formula & symmetry & system & method & result \\
\hline
TaMoO4 & Cmmm & (100) facet, 10.4 Å thin film & PBEsol & E_surf 1.07 J/m2 \\
Ca6ZnAl & I4/mmm & (100) facet, 10.5 Å thin film & r2SCAN & E_surf 0.57 J/m2 \\
TiVSnS6 & R3 & 2D form, 1-layer slab & r²SCAN+D3(BJ) & cleavage energy Ecl 0.38 J/m2 \\
Ca2AgPdZn & C2/c & - & optB88-vdW & near-Fermi-level density of states (DOS, window half-width ≈ 0.4 eV) 0.488 states/eV per atom \\